First-principles data

evGW0@r2SCAN predicts that Na2BiIO6 [Fm-3m] has a theoretical Eg^dir of 4.203 eV.
SCAN+rVV10 predicts that cadmium silicon diphosphide chalcopyrite has a theoretical Eg^dir of 1.568 eV. Experiment gives it a smallest direct gap of 2.71 eV (300 K, reflectance spectra).
PBE0 predicts that InGa4Sb5 [R3m] (+2.4% biaxial strain in the (0001) plane) (remark: doubtful) has a theoretical Eg^dir of 0.667 eV.
GFN1-xTB (tight binding) gives ScB3N4 [P-4m2] (on the lattice of AlB3N4) a theoretical Eg^dir of 0.419 eV.
HISS gives CaGeIn4O8 [R3m] a theoretical Eg^dir of 3.209 eV.
PBEsol gives rhombohedral barium titanium oxide [R3m] (+1.6% biaxial strain in the (11-20) plane) a theoretical Eg^dir of 2.834 eV. Measurements on unstrained BaTiO3 (tetragonal, P4mm) find a smallest direct gap of 3.05 eV (single crystal, 298 K, from k^2 extrapolation, optical absorption edge).
r2SCAN predicts that BeCu2SiS4 [I-42m] (+3% biaxial strain in the (100) plane) has a theoretical Eg^dir of 1.885 eV.
PBEsol gives HfPbO4 [Pmmm] a theoretical Eg^dir of 0.286 eV.
GW (G₀W₀@r2SCAN) gives AgP2 (silver diphosphide) [P21/c] a theoretical Eg^dir of 1.154 eV.
HSE06 gives Cs2SeCl4Br2 [I4/mmm] (-1.5% biaxial strain in the (001) plane) a theoretical Eg^dir of 3.215 eV.
r2SCAN+D3(BJ) gives InAl3P3As [Pmm2] (+1.5% biaxial strain in the (001) plane) a theoretical Eg^dir of 1.836 eV.
r2SCAN gives Ga5AlP6 [Pmm2] a theoretical Eg^dir of 1.900 eV.
PBE0-1/3 predicts that Sc2GaN3 [P-3m1] (-0.5% biaxial strain in the (0001) plane) has a theoretical Eg^dir of 4.533 eV.
LDA gives SrGa2SiN4 [I-42m] a theoretical Eg^dir of 1.472 eV.
HSE12s predicts that PdPbF6 [R-3] (remark: doubtful: it relaxed to a cell whose proportions differ from the given one's by over 8%) has a theoretical Eg^dir of 3.502 eV.
evGW@r2SCAN predicts that CsSnTlCl6 [P312] has a theoretical Eg^dir of 4.345 eV.